Formula; Symmetry; System; Functional; Remark; Result
SrPt2Zn4; P42/mnm; -; r²SCAN+SOC; -; calculated band gap Eg 0.00 eV
Cu2HgGeSe2Te2; C2; In substituting for Hg, 1 in 4; vdW-DF3-opt2; doubtful: it includes the strain energy of another functional's geometry; substitution energy -0.28 eV